{"formula": "AsMgPSi", "sg": "I2_12_12_1, #24", "case": "carriers: electrons", "xc": "HSE06", "smallest principal electron effective mass (HSE06) [m0]": 0.33, "largest principal electron effective mass (HSE06) [m0]": 0.38, "assured conduction-band density of states effective mass at the HSE06 level [m0]": 0.34, "N_v*K* (electrons, HSE06)": 1, "assured Fermi surface complexity factor for electrons from HSE06": 1, "HSE06 minimum direct CB1–CB2 splitting near the CBM [eV]": 1.08}